Calculated properties

1. trigonal SrSiVBiO8 [#143]: GAM (remark: doubtful: the cell and its end members may not have kept one structure) energy of mixing from SrSiV2O8 and SrSiBi2O8 in the P-3 structure 31.41 meV/atom